Simulation summary

When HgLiSCl (R3m) is calculated with r2SCAN+rVV10, the in-plane electron effective mass m*ab is 0.089 m0 and the electron effective mass me* along the c direction is 0.60 m0.
When Mo3WSe2S6 (P3m1) is calculated with r2SCAN+rVV10, the in-plane electron effective mass m*ab is 0.45 m0.
When Re2HgO8 (P-3) is calculated with r2SCAN+rVV10, the in-plane electron effective mass m*ab is 1.8 m0 and the electron effective mass me* along the c direction is 2.6 m0.
When AlSbI6 (C2/m) is calculated with r2SCAN+rVV10, the electron effective mass at 24° from [101] is 0.64 m0, the conduction-band effective mass along b is 1.5 m0 and the electron effective mass at 19° from [10−1] is 1.9 m0.
When C5H3AgN6 (P2_1/c) is calculated with r2SCAN+rVV10, the electron effective mass along a is 2.2 m0 and the electron effective mass perpendicular to the ab plane is 3.9 m0.
We ran r2SCAN+rVV10 on C16H14N2O (P2_1/m) and found that its electron effective mass along a is 3.0 m0 and its conduction-band effective mass along b is 4.5 m0.
We ran r2SCAN+U+rVV10 on Co2CuCsCl8 (R-3) and found that its in-plane electron effective mass m*ab is 3.4 m0 and its electron effective mass me* along the c direction is 14 m0.
We ran r2SCAN on Pu2CrLi3S6 (C2/m) and found that its conduction-band effective mass along b is 2.0 m0 and its electron effective mass along a is 2.6 m0.
We ran r2SCAN+U on FeSbO2F2 (C2/c) and found that its electron effective mass at 10° from the a axis is 2.8 m0, its electron effective mass along a direction 10° from the reciprocal axis c* is 17 m0 and its conduction-band effective mass along b is 33 m0.
When WNa3KO5 (C2/m) is calculated with r2SCAN, the electron effective mass at 6° from the a axis is 2.3 m0, the electron effective mass along a direction 6° from the reciprocal axis c* is 15 m0 and the conduction-band effective mass along b is 24 m0.
When CaSrAsBr (R3m) is calculated with r2SCAN+rVV10, the in-plane electron effective mass m*ab is 0.45 m0 and the electron effective mass me* along the c direction is 0.46 m0.
We ran r2SCAN+U on MoRb2Cl2F4 (C2/m) and found that its conduction-band effective mass along b is 7.2 m0.
When K2Rh3S4 (Fmmm) is calculated with r2SCAN, the electron effective mass along a is 2.1 m0 and the conduction-band effective mass along b is 3.9 m0.
When MgWO4 (magnesium tungstate) (I4_1/amd) is calculated with r2SCAN, the in-plane electron effective mass m*ab is 2.1 m0 and the electron effective mass me* along the c direction is 1.4 m0.
We ran r2SCAN on ZrTlRb2OF5 (I4mm) and found that its in-plane electron effective mass m*ab is 1.4 m0 and its electron effective mass me* along the c direction is 3.7 m0.
We ran r2SCAN on NaScSiS4 (P21/m) and found that its conduction-band effective mass along b is 0.99 m0, its electron effective mass at 2° from the a axis is 1.4 m0 and its electron effective mass along a direction 2° from the reciprocal axis c* is 22 m0.